Computed values

| Compound | System | Theory | Remark | Principal ¹³⁹La hyperfine value (smallest in size) [MHz] | Principal ¹³⁹La hyperfine value (middle in size) [MHz] | Principal ¹³⁹La hyperfine value (largest in size) [MHz] |
|---|---|---|---|---|---|---|
| hexagonal La₂O₃ | defect pair of a Zr dopant on a La site and a F dopant on an O site, charge +1, spin 1/2, on the O site with 6 La at a mean 2.73 Å, about C1 symmetry, nucleus: La with 7 O at 2.31 to 2.80 Å, 3.73 Å from the atom with the most spin | HSE06 | hardly checked against measurements for such a metal; the isotropic part lacks core polarization | 47.7 | 50.0 | 51.2 |